DFT results

DFT (r2SCAN) run on potassium thallium zinc fluoride KTl2ZnF5 (space group Immm, orthorhombic) finished: bandgap (r2SCAN, SOC not included) = 3.65 eV
DFT (r2SCAN) run on CaCuScSeS2 (space group Cmcm, orthorhombic) finished: bandgap (r2SCAN, SOC not included) = 1.03 eV
DFT (r2SCAN) run on ordered CsLaTe1.5S0.5 (space group P3m1, trigonal) finished: bandgap (r2SCAN, SOC not included) = 1.87 eV
DFT (r2SCAN) run on Rb2NaTiOF5 (space group I4mm) finished: bandgap (r2SCAN, SOC not included) = 4.55 eV
DFT (r2SCAN) run on SrCaCl2F2 (space group P4/nmm) finished: bandgap (r2SCAN, SOC not included) = 6.09 eV
DFT (r2SCAN) run on CsNi2Se3 (space group P-3m1) finished: bandgap (r2SCAN, SOC not included) = 0.64 eV
DFT (r2SCAN) run on Al(NH3)2F3 (space group C2/m, monoclinic) finished: bandgap (r2SCAN, SOC not included) = 6.87 eV
DFT (r2SCAN) run on calcium magnesium germanide CaMgGe (space group Pnma, orthorhombic) finished: bandgap (r2SCAN, SOC not included) = 0.20 eV
DFT (r2SCAN) run on Ca3TeO6 (space group R-3, rhombohedral) finished: bandgap (r2SCAN, SOC not included) = 3.83 eV
DFT (r2SCAN) run on Tl3OBr (space group P63/mmc) finished: bandgap (r2SCAN, SOC not included) = 1.56 eV
DFT (r2SCAN) run on cesium thorium molybdenum oxide Cs2ThMo3O12 (space group Pnnm, orthorhombic) finished: bandgap (r2SCAN, SOC not included) = 3.98 eV
DFT (r2SCAN) run on ordered Cs0.5Rb0.5Se (space group P-62m, hexagonal) finished: bandgap (r2SCAN, SOC not included) = 1.37 eV
DFT (r2SCAN) run on ordered Ba0.25Sr2.75AlO4F (space group P422, tetragonal) finished: bandgap (r2SCAN, SOC not included) = 5.10 eV
DFT (r2SCAN) run on Pd3Se2S (space group P4_2/mbc, tetragonal) finished: bandgap (r2SCAN, SOC not included) = 0.49 eV
DFT (r2SCAN) run on cesium strontium vanadium oxide Cs2SrV2O7 (space group C2/c, monoclinic) finished: bandgap (r2SCAN, SOC not included) = 3.92 eV
DFT (r2SCAN) run on NaBaAsF6 (space group P312, trigonal) finished: bandgap (r2SCAN, SOC not included) = 4.95 eV